First-principles data

Calculations on Ge in the Si(001) surface at a strain of +1.5% and Cl chemical potential Δμ = −0.07 eV with VASP (PBE) yield a surface energy γ of 0.397 J m-2, a chemical potential at which the surface clears of -0.885 eV, an average surface stress τ<sub>avg</sub> of 0.208 N/m and a phase-boundary distance of 0.81 eV.